Task: estimate the SevenNet-0 (machine-learned potential) result for SrSbO$_2$Cl in P2$_1$/m.
Answer: frequency of the lowest Γ-point optical mode (negative values denote imaginary frequencies) 61.44 cm-1

Q: What does GGA-PBEsol give for CuK$_4$RbSb$_2$ in R$\bar{3}$m?
A: The frequency of the lowest Γ-point optical mode (negative values denote imaginary frequencies) is 38.02 cm-1.

Q: What does GGA-PBEsol give for CrV$_4$Ti in C2/m?
A: The frequency of the lowest Γ-point optical mode (negative values denote imaginary frequencies) is 68.41 cm-1.

Task: estimate the PET-OMat-S+D3(BJ) (machine-learned potential) result for CrSc$_2$H$_6$ in Fm$\bar{3}$m.
Answer: frequency of the lowest Γ-point optical mode (negative values denote imaginary frequencies) 229.0 cm-1

Q: What does GGA-PBEsol give for Ga$_4$Mn$_5$V in P4/mmm?
A: The frequency of the lowest Γ-point optical mode (negative values denote imaginary frequencies) is 74.02 cm-1.

Task: estimate the PET-OMat-S (machine-learned potential) result for RuSc$_2$GeSi in C2/m.
Answer: frequency of the lowest Γ-point optical mode (negative values denote imaginary frequencies) 103.0 cm-1

Task: estimate the GGA-PBEsol result for Mo$_3$TaTi in Fmm2.
Answer: frequency of the lowest Γ-point optical mode (negative values denote imaginary frequencies) 79.03 cm-1

Task: estimate the GGA-PBEsol result for ZrSi$_2$O$_6$ in C2/c.
Answer: frequency of the lowest Γ-point optical mode (negative values denote imaginary frequencies) 88.40 cm-1

Q: What does SevenNet-0 (machine-learned potential) give for GaRh$_2$BaAs in I4mm?
A: The frequency of the lowest Γ-point optical mode (negative values denote imaginary frequencies) is 61.46 cm-1.

Q: What does PET-OMat-S (machine-learned potential) give for Al$_3$Rh$_2$Mn in P4/mmm?
A: The frequency of the lowest Γ-point optical mode (negative values denote imaginary frequencies) is 114.3 cm-1.

Q: What does PET-OMat-S (machine-learned potential) give for WMo4Si3 in I4/mcm?
A: The frequency of the lowest Γ-point optical mode (negative values denote imaginary frequencies) is 103.7 cm-1.

Task: estimate the PET-MAD-S 1.6 (machine-learned potential) result for AuIrTi$_4$ in P4/mmm.
Answer: frequency of the lowest Γ-point optical mode (negative values denote imaginary frequencies) 63.28 cm-1

Task: estimate the MEAM (force field) result for Ca4Mg3 in R-3.
Answer: frequency of the lowest Γ-point optical mode (negative values denote imaginary frequencies) 85.14 cm-1

Q: What does PET-OMat-S (machine-learned potential) give for Hf5Bi4 in I4/m?
A: The frequency of the lowest Γ-point optical mode (negative values denote imaginary frequencies) is 36.87 cm-1.

Task: estimate the GGA-PBEsol result for Ta5VMo4 in P4/mmm.
Answer: frequency of the lowest Γ-point optical mode (negative values denote imaginary frequencies) 43.93 cm-1

Task: estimate the PET-OMat-S (machine-learned potential) result for BiPdMg$_4$ in C2/c.
Answer: frequency of the lowest Γ-point optical mode (negative values denote imaginary frequencies) 16.96 cm-1

Task: estimate the PET-MAD-S 1.6 (machine-learned potential) result for Ir$_2$MoTi$_3$ in Cmmm.
Answer: frequency of the lowest Γ-point optical mode (negative values denote imaginary frequencies) 104.3 cm-1

Task: estimate the PET-MAD-S 1.6 (machine-learned potential) result for Sc3AgIn2 in P4/mmm.
Answer: frequency of the lowest Γ-point optical mode (negative values denote imaginary frequencies) 67.06 cm-1

Task: estimate the MACE-MPA-0 (machine-learned potential) result for GaRhSr$_2$ in R3m.
Answer: frequency of the lowest Γ-point optical mode (negative values denote imaginary frequencies) 69.95 cm-1

Q: What does PET-MAD-S 1.6 (machine-learned potential) give for Cd3Zn2S2Se3 in R3m?
A: The frequency of the lowest Γ-point optical mode (negative values denote imaginary frequencies) is 26.85 cm-1.

Q: What does PET-OMAD-S (machine-learned potential) give for Mg3Y3CuSi2 in P-62m?
A: The frequency of the lowest Γ-point optical mode (negative values denote imaginary frequencies) is 119.0 cm-1.

Q: What does PET-OMat-S (machine-learned potential) give for NiPtTa$_4$ in P4/mcc?
A: The frequency of the lowest Γ-point optical mode (negative values denote imaginary frequencies) is 81.66 cm-1.

Task: estimate the PET-OMat-S (machine-learned potential) result for InCaN in P4/nmm.
Answer: frequency of the lowest Γ-point optical mode (negative values denote imaginary frequencies) 104.4 cm-1

Task: estimate the GGA-PBEsol result for Cd4ZnSe2Te3 in Imm2.
Answer: frequency of the lowest Γ-point optical mode (negative values denote imaginary frequencies) 29.55 cm-1